DFT results

Task: estimate the r2SCAN+SOC result for Pt2SiGe [Pmc21] (remark: doubtful: it includes the strain energy of another functional's geometry).
Answer: ΔH_mix relative to PtSi (Pnma) and PtGe (Pnma) 14.77 meV atom⁻¹